We ran DFT-r2SCAN on the (001) surface of Nb2CN [Pmmn] (12.5 Å film) (remark: doubtful: it includes the strain energy of another functional's geometry) and found that its surface energy per unit area is 1.93 J/m2.